With HSE06+D3, we obtain for Cl1 H2 Hg1 N1 (Pmma, No. 51) a computed band gap of 3.87 eV.
With r2SCAN+SOC, we obtain for Sn7Ge2Si5 (R3m) a density of states within about 0.4 eV of the Fermi level of 0.076 states/eV per atom.
With PET-OMat-S (machine-learned potential), we obtain for Al1 As4 Bi1 Ga2 In2 (C222$_1$, No. 20) an energy of formation of -0.20 eV per atom.
With r2SCAN, we obtain for the (100) surface plane of Hg3 Se4 Sn1 (I-42m, No. 121) (12.5 Å thick) a surface energy of 0.19 J/m².
With BEEF-vdW, we obtain for the (110) surface plane of Hf3 Mn2 Pd1 (P4/mmm, No. 123) (9.0 Å thick) (remark: doubtful: the cells may differ in a second way, such as a distortion that only some of them made, so their differences needn't come from the stated change) a net moment of 0.65 μB per atom.
With HSE06, we obtain for ordered Na$_{0.75}$Li$_{0.25}$PoSeS (C222, No. 21) a density of states within about 0.4 eV of the Fermi level of 0.179 states/eV per atom.
Calculations on the (11-20) surface plane of As1 Cu1 Mg1 (P3m1, No. 156) (4.1 Å thick) with AM05 yield an ionization potential of 4.51 eV.
Calculations on Ag2 F6 Ir1 (P-31m, No. 162) with LDA yield a density of states within about 0.4 eV of the Fermi level of 0.662 states/eV per atom, a spin polarisation near the Fermi level of -35.82 % and a largest spin moment on one atom of 0.605 μB.